rev-vdW-DF2 predicts that HCl on O-precovered Pt(111) (quarter monolayer, fcc hollows, 2×2 periodicity) (coverage 0.94 per nm², intact) (remark: not checked against measurements; at best metastable, as a reacted form is lower in r2SCAN+rVV10) has an E<sub>ads</sub> (negative for stable adsorption) of -0.36 eV.
r²SCAN gives IrAl (CsCl prototype), Σ5 (310)[001] symmetric tilt GB, P on Al site (substituting for Al 0.2 Å from the boundary plane, one solute atom per 0.85 nm²) (remark: not checked against measurements; the solute relaxes over 1 Å off that site) an E<sub>seg</sub> relative to a substitutional site in bulk IrAl (negative if bound) of -2.26 eV.
r²SCAN gives diamond-structure Si (Fd-3m) in which Sb replaces 1.85% of the atoms (N_Sb = 9.2×10²⁰ cm⁻³) (periodic array of neutral dopants, at the undoped r2SCAN lattice, no spin-orbit coupling) (remark: the same calculation in HSE06 missed its lab check) a theoretical ΔE<sub>g</sub> (undoped host, same electron density, jellium background) of -0.010 eV, an electron optical effective mass (undoped host, same electron concentration, jellium background) of 0.363 m0 and a bare plasma energy of the jellium-doped host at the same electron density of 1.87 eV.
r²SCAN predicts that Al<sub>0.75</sub>Sc<sub>0.25</sub>N (wurtzite), Ge content 12.5% of cation sites, compensating cation vacancies 4.17% of cation sites (stress-free, one quasi-random Al28Sc12Ge6N48 cell) (remark: the same calculation in r2SCAN+rVV10 missed its lab check) has a squared thickness-mode coupling factor k_t² of 12.6 %.
DD-PBE0 on r²SCAN geometries predicts that interstitial La in amorphous Si<sub>3</sub>N<sub>4</sub> (charge +1, Fermi level at mid-gap, mean over cells' lowest sites) (remark: not checked against measurements; a learned potential made the glass; the guest binds to a flaw of the glass in some cells) has an incorporation energy relative to an isolated La atom of -6.14 eV.
r²SCAN predicts that a Ge vacancy near the pseudomorphic Si<sub>0.75</sub>Ge<sub>0.25</sub>/Si(001) interface (7.6 Å into the Si0.75Ge0.25 from interface 1, at a site bonded to 2 Ge + 2 Si) (remark: one site in one model; a nearby site is lower; a lower state of another sort isn't counted; the same calculation in HSE06 missed its lab check) has an effective U for charge state -1 of 0.08 eV.
r²SCAN predicts that AlN in P63mc (wurtzite structure, in shear on (11-22) along [-1-123], other stresses relaxed) has a d(Al–N) of the most stretched bond at shear strain γ = 17.5% of 1.946 Å, a d(Al–N) of the most stretched bond at shear strain γ = 21% of 1.953 Å, a d(Al–N) of the most stretched bond at shear strain γ = 24.5% of 1.956 Å, a d(Al–N) of the most stretched bond at shear strain γ = 26.2% of 1.957 Å and a d(Al–N) of the most stretched bond at shear strain γ = 28% of 1.956 Å.
HSE06 on r²SCAN+rVV10 geometries predicts that a stack of MoS2, MoS2 and WS2 (bottom to top) in AbA BaB AcA stacking (sites lettered from the bottom, anions in capitals, strained to a common lattice) (remark: not checked against measurements) has a projected weight of the lowest-energy conduction band state on layer 2 from the bottom of 100 % and a projected weight of the lowest-energy conduction band state on layer 3 from the bottom of 0.00 %.
binary-encounter-Bethe (BEB) theory on Hartree-Fock orbitals with an ωB97M-V threshold gives gaseous Hf(OtBu)3 (name: tris(tert-butoxo)hafnium) (remark: not checked against measurements; Hartree-Fock's electronic state may differ from DFT's) an electron collisional ionisation rate coefficient in a Maxwellian plasma with kT_e = 2 eV of 1.6e-15 m³/s, an electron collisional ionisation rate coefficient in a Maxwellian plasma with kT_e = 3 eV of 8.7e-15 m³/s, an electron collisional ionisation rate coefficient in a Maxwellian plasma with kT_e = 5 eV of 4.9e-14 m³/s and an electron collisional ionisation rate coefficient in a Maxwellian plasma with kT_e = 10 eV of 2.6e-13 m³/s.
transition-state theory on r²SCAN+rVV10 gives the reaction OH* + aniline → NHPh* + H2O on native oxide of tungsten, modeled as amorphous WO<sub>3</sub> with 4.1 OH per nm² (1.46 nm² cell, gas at 10 Pa) (remark: this method missed its lab check on sticking probabilities; an upper limit; from a constrained structure, not a true saddle; one patch of a glass that a learned potential made; with estimated vibrations) a log10 of the site-normalized net reaction rate in s⁻¹ at 150 °C, with competing channels neglected of -9.5, a log10 of the site-normalized net reaction rate in s⁻¹ at 250 °C, with competing channels neglected of -7.8, a log10 of the site-normalized net reaction rate in s⁻¹ at 350 °C, with competing channels neglected of -6.7 and a log10 of the site-normalized net reaction rate in s⁻¹ at 450 °C, with competing channels neglected of -5.8.
r²SCAN+rVV10 gives Ga-substituted polar orthorhombic Hf<sub>0.5</sub>Zr<sub>0.5</sub>O<sub>2</sub> with Ga on 12.5% of cation sites and 3.12% of the O sites vacant to compensate it (stress-free, one quasi-random Hf14Zr14Ga4O62 cell, uniform polarization reversal with oxygen crossing the cation planes, through Pbcm) (remark: includes an atom's hop to another site) an anion switching displacement relative to the cations (mean) of 0.812 Å and a path-averaged effective charge of an anion of -2.01 e.
ωB97X-D3(BJ) predicts that gaseous GeCl2(OtBu) (name: (tert-butoxo)dichlorogermanium) has a highest chlorine atomic spin population (Hirshfeld) of 0.14 and a Hirshfeld-integrated spin density ρ<sub>s</sub> on the tert-butoxide group of 0.15.
LAK on r²SCAN geometries gives an In atom (neighbours O at 2.09, 2.10, 2.13, 2.25, 2.33 and 2.56 Å; nearest metal Zn at 3.21 Å; 3.46 Å from the defect) at interstitial H (charge 0; as H on metal; nearest metals Zn at 1.6 Å, Zn at 2.1 Å, Zn at 2.8 Å, Zn at 3.2 Å and In at 3.3 Å) in amorphous In-Ga-Zn oxide (In:Ga:Zn = 1:1:2) (remark: a learned potential made the glass; the structure isn't a minimum in HSE06; this form is never the stable one in HSE06) an integrated s spin density within the atom's PAW sphere of -0.001 electrons, a p component of the local spin magnetization in the PAW sphere of -0.001 electrons and a d-orbital spin population in the atom's PAW sphere of 0.000 electrons.
r²SCAN predicts that the O atom (of those within 4 Å) whose 1s level changes most at an O vacancy holding one H (charge +1) in amorphous In-Ga-Zn oxide (In:Ga:Zn = 3:2:1) (remark: such values missed their lab check; a learned potential made the glass; some sites include a lasting rearrangement of the glass) has a mean absolute ¹⁷O NQCC (C_Q) of 6 oxygen sites of 3.92 MHz, a lowest absolute value of C_Q(¹⁷O) across 6 sites of 0.93 MHz, a maximum absolute nuclear quadrupole coupling constant C_Q of oxygen-17 among 6 sites of 5.80 MHz and a standard deviation (1σ) of the magnitude of the ¹⁷O quadrupolar coupling constant C_Q over 6 sites of 2.11 MHz.
HSE06 on r²SCAN+rVV10 geometries predicts that polar Pca2₁ orthorhombic Hf<sub>0.5</sub>Zr<sub>0.5</sub>O<sub>2</sub> ((001) film at 0% biaxial strain, one quasi-random Hf16Zr16O64 cell) (remark: not checked against measurements) has a theoretical bandgap of 5.72 eV.
LAK on r²SCAN geometries gives a Zn atom (bonded to 4 O; to 3 O without the defect; 3.87 Å from the defect) at an O vacancy holding one H (charge -1; as H on metal; the missing O was bonded to 1 In, 1 Ga and 2 Zn; nearest metals Zn at 1.6 Å, In at 1.6 Å, Zn at 2.1 Å, Zn at 2.4 Å and Ga at 2.9 Å) in amorphous In-Ga-Zn oxide (In:Ga:Zn = 1:1:4) (remark: such values missed their lab check; a learned potential made the glass; it may ionize in a larger cell; metals trap two of the electrons, and in HSE06 such forms are almost never as stable as charge +1) a QCC C_Q for Zn-67 of 31.8 MHz.
HSE predicts that wurtzite AlN with Gd on 33.3% of the cation sites (stress-free, one quasi-random Al32Gd16N48 cell, single domain) (remark: not checked against measurements) has a piezoelectric coefficient e<sub>33</sub> of 1.82 C/m², a piezoelectric coefficient e<sub>31</sub> of -0.78 C/m², a piezoelectric coefficient e<sub>15</sub> of -0.43 C/m² and an e<sub>31</sub>,eff of a substrate-clamped thin film of -1.69 C/m².
r²SCAN predicts that an O atom (bonded to 2 In and 2 Ga; 3.91 Å from the defect) at interstitial H (charge -1; as H on metal; nearest metals Ga at 1.6 Å, Ga at 2.0 Å, Ga at 2.4 Å, In at 3.1 Å and Ga at 3.2 Å) in amorphous In-Ga oxide (In:Ga = 1:5) (remark: such values missed their lab check; a learned potential made the glass; usually not the lowest form at this charge; the sign means little, as η is near 1) has a ¹⁷O quadrupole coupling constant (C_Q) of 2.96 MHz and a quadrupolar asymmetry of 0.90.
r²SCAN+rVV10//rev-vdW-DF2 gives the reaction Ir(MeCp)(cod)* + H* → Ir(cod)* + MeCpH* on Ir(111) (MeCpH: 1-methylcyclopentadiene, cod: 1,5-cyclooctadiene) (remark: this method puts whole depositions too far uphill) a reaction energy with each species adsorbed separately of -2.68 eV.
r²SCAN+rVV10 on r²SCAN geometries gives an extra Ga atom in amorphous SiO2 of ordinary density, built by bond switching (charge +3, Fermi level at mid-gap, mean over cells' lowest sites) (remark: not checked against measurements; the glass is a bond-switching model) a solution energy with bulk gallium as the reference state of 6.86 eV and an incorporation energy relative to an isolated Ga atom of 3.82 eV.
r²SCAN + Landauer transport predicts that N at a (10-13)[1-210] STGB in hcp Ru (interstitial, 2.25 solute atoms per nm²) (remark: this method missed its lab check on pure metals' clean boundaries; may not be converged) has a ΔRA relative to the clean boundary of 0.072 fΩ m², a resistance-area product of 0.390 fΩ m², an average electron reflection coefficient of 40.7 % and a Landauer conductance per unit area of 1.043 ×10¹⁵ S/m².
HSE06 ΔSCF on r²SCAN geometries predicts that an O atom (of a hydroxyl; neighbours Zn at 1.89 Å (which has 4 O), Zn at 2.13 Å (6 O); H at 0.967 Å; 0.97 Å from the defect) at interstitial H (charge -1; as a hydroxyl; nearest metals Ga at 2.3 Å, Zn at 2.3 Å, Zn at 2.4 Å, Zn at 2.6 Å and Zn at 2.7 Å) in amorphous oxide of Ga and Zn in the atomic ratio 1:2 (remark: a learned potential made the glass; metals trap two of the electrons, and in HSE06 such forms are almost never as stable as charge +1; includes a lasting rearrangement of the glass; without the cell's charged background, about 0.2 eV higher per unit of positive charge) has an O 1s XPS binding energy shift vs. the mean over O atoms in the defect-free film of 0.41 eV.
GGA-PBEsol gives P migration by the vacancy mechanism in 4H-SiC in P63mc (path: the lowest for long-range travel within one plane, on Si's site, paired with a vacancy of Si, charge +1) (remark: a change of spin could lower the barrier; not checked against measurements) a migration barrier of 6.23 eV.
harmonic transition-state theory on rev-vdW-DF2 gives CH3CH(CH2)CH3 ligand transfer from adsorbed Ti(CH3CH(CH2)CH3)I3 to the Al-terminated γ-TiAl(110) surface to leave adsorbed TiI3 (remark: this method missed its lab check on barriers) a log10(k<sub>f</sub>/s⁻¹) at 200 °C of 8.9, a log10(k<sub>f</sub>/s⁻¹) at 300 °C of 9.6, a log10(k<sub>f</sub>/s⁻¹) at 400 °C of 10.1 and a log10 of the reverse rate constant in s⁻¹ at 300 °C, per site at unit coverages of 8.5.
rev-vdW-DF2 on r²SCAN+rVV10 geometries predicts that the reaction Si-O + HBr → Si-Br + H-O of one molecule with one Si-O bond in OSG (SiCOH) with two methyl groups per three Si atoms (modeled as Si<sub>27</sub>C<sub>18</sub>O<sub>45</sub>H<sub>54</sub>) (at one 1.61 Å bond picked as typical, with the attacked Si bonded to 4 O, and the leaving O to 2 Si at an angle of 145° to the bond) (remark: the same calculation in r2SCAN+rVV10 missed its lab check on reaction energies; the glass is a bond-switching model) has an overall reaction energy from the free gas molecule and guest-free glass to the product (negative if downhill) of 0.60 eV.
transition-state theory on rev-vdW-DF2//r²SCAN+rVV10 gives the reaction SiH3(NSi2H6) → SiH2(NSi2H6)* + H* on clean Cu(111) (0.88 nm² cell, gas at 10 Pa) (remark: this method missed its lab check on sticking probabilities) a k<sub>B</sub> T² d ln k/dT for the reaction from the adsorbed state at 250 °C of 0.02 eV, a log10(k/s⁻¹) from the adsorbed state at 250 °C of 12.8, a decadic logarithm of the reverse reaction rate constant, k in s⁻¹, at 250 °C of 8.1 and a log10 of the reaction probability per impingement at T = 250 °C of -0.4.
RPBE//rev-vdW-DF2 predicts that HCl_ads + O_ads → OH_ads + Cl_ads on silicon-terminated PtSi(011) (indexed with b < a < c) (remark: not checked against measurements; the surface itself rearranges) has a reaction energy with each species adsorbed separately of -2.41 eV.
rev-vdW-DF2 predicts that H2O adsorbed on Ni/Si-terminated NiSi(010) (axes b < a < c) (remark: this method missed its lab check) has an adsorption energy (negative values indicate binding) of -0.60 eV.
rev-vdW-DF2//r²SCAN+rVV10 predicts that the etch step *Ti + *NH2 + HCl(g) → *Ti-Cl + NH3(g) (HCl turning NH2 into NH3; once the site has reacted with 2 HCl) on adsorbate-free TiN(100) (1.16 nm² cell) (remark: not checked against measurements; its electronic state is in doubt) has a pre-reaction adsorption energy, negative for a bound state of -0.80 eV.
r²SCAN+rVV10 predicts that the etch step (*O)3Si(CH3) + HF(g) + NH3(g) → (*O)2SiF(CH3) + *OH + NH3(g) (HF breaking the Si-O back bond, with NH3 as the proton's relay) on SiO<sub>2</sub> (amorphous, Si-CH<sub>3</sub> coverage 4.1 nm⁻²) (at the Si that starts bonded to O at 1.62, O at 1.64, O at 1.67 and C at 1.85 Å, whose 1.62 Å bond breaks, 1.45 nm² cell) (remark: one patch of a glass that a learned potential made; one site of one small amorphous model) has a ZPE correction to the activation energy from the adsorbed state of 0.01 eV, a change in zero-point energy from the separated reactants to the transition state of 0.17 eV and a zero-point contribution to the pre-reaction co-adsorption energy of the two molecules of 0.16 eV.
r²SCAN predicts that the asymmetric 48.9° grain boundary (1 -4 0)/(-10 -2 7) (Σ51) in L12 Zr3Al (remark: may depend on the cell's size) has a radius of the largest empty sphere, measured to the nearest nucleus of 2.42 Å.
r²SCAN gives an In atom (bonded to 4 O and 1 H; to 4 O without the defect; 1.96 Å from the defect) at interstitial H (charge -1; as H on metal; nearest metals In at 1.9 Å, In at 2.0 Å, In at 3.2 Å, In at 3.4 Å and In at 3.5 Å) in amorphous oxide of In and Ga in the atomic ratio 3:1 (remark: not checked against measurements; a learned potential made the glass; usually not the lowest form at this charge; without the cell's charged background, about 0.2 eV higher per unit of positive charge; with the core hole its sign may differ) an In 1s XPS binding energy shift (initial-state approximation) referenced to the mean of all In sites in the defect-free film of 0.14 eV and a change in the atom's initial-state In 1s binding energy on introducing the defect of -0.41 eV.